We ran OFR2 on V4C3 (vanadium carbide) in R-3m and found that its energy of formation is -0.63 eV per atom.